Simulation summary

Crystal  Space group  Functional  Magnetic polarization J [T]
monoclinic Na2AgNiO4  #10  r²SCAN+U  0.13